Calculated properties

α-cristobalite SiO2(101) with 4.9 single silanols per nm², band of the Si-O stretch of OH bonded to Si (mixed with the bend of OH bonded to Si; motion of the slab's own bonds; the lower in wavenumber of 2 such; one mode per cell) at the reacting site after the step Zr-O-H* + HfCl4 → Zr-O-HfCl3* + HCl (earlier: ZrCl4 binds at O-H and loses Cl as HCl, then H2O replaces the grafted group's Cl with OH, releasing HCl (three times)), 1.6 nm² cell
functional: DFT-PBEsol
remark: not checked against measurements; the product may have lower forms
per-cell infrared absorption intensity for light polarized normal to the surface: 53 km/mol